A 2D sheet of GaN (gallium nitride) was studied in r2SCAN+D4, where its lowest optical phonon at the zone centre (negative if imaginary) equals 308.8 cm⁻¹.
Ge2Si in Imm2 (at 2 GPa) was studied in GFN1-xTB (tight binding), where its lowest optical phonon at the zone centre (negative if imaginary) equals 67.28 cm⁻¹.